Crystal, Space group, Method, Shear modulus G [GPa], Young's modulus E [GPa]
MgAl2TiO6, No. 146, r²SCAN+U, 126, 317
Tl2Cr3O12, P21/c, r²SCAN+U, 15, 36